DFT results

With r²SCAN+rVV10, we obtain for TiTe3 (titanium tritelluride) in P21/m an exfoliation energy without the dispersion term of 7.3 meV/Å².
Calculations on 1T-zirconium ditelluride with r²SCAN+rVV10 yield an exfoliation energy without the dispersion term of 5.5 meV/Å².
With r²SCAN+rVV10, we obtain for stibioclaudetite (SbAsO3) in P21/c an exfoliation energy without the dispersion term of 8.3 meV/Å².
Calculations on 2H-tantalum disulfide in P63/mmc with r²SCAN+rVV10 yield an exfoliation energy without the dispersion term of 4.3 meV/Å².